Calculated properties

| Crystal | Functional | Stretched Co-O bond length in the TS geometry (bond breaking) [Å] | Imaginary frequency of the transition state (magnitude, rigid slab) [1/cm] | Total net Bader charge of the adsorbed species in the TS geometry [e] | E_ZPE(TS) − E_ZPE(IS) [eV] |
|---|---|---|---|---|---|
| elementary step Co(CO)(NO)* + * → Co(CO)* + NO* on Co(0001) | rev-vdW-DF2 | 2.83 | 70 | -0.96 | -0.03 |